We ran r2SCAN+rVV10 on CdTaVO6 (Cm) and found that its formation energy per atom is -2.53 eV/atom.

When trigonal Y2O2S is calculated with r2SCAN+rVV10, the formation energy per atom is -3.57 eV/atom.

We ran r²SCAN on cubic K2PtBr6 (Fm-3m) and found that its formation energy per atom is -1.16 eV/atom. Measurements on it find a formation enthalpy of -1040 kJ/mol (single crystal, 298 K).

When RuZn (Pm-3m) is calculated with r²SCAN, the formation energy per atom is 0.09 eV/atom.